| Compound | Symmetry | Theory | Remark | net magnetization [μB per atom] |
|---|---|---|---|---|
| Ti4O3N | Pm-3m | r2SCAN | - | 0.03 |
| ZnGa2As2 | Pmn21 | r²SCAN+rVV10 | - | 0.00 |
| triclinic C3Co2La3 | P1, No. 1 | r2SCAN | the magnetic order is undecided | 0.10 |
| orthorhombic CuMoRh2 | Cmcm, No. 63 | r2SCAN | - | 0.00 |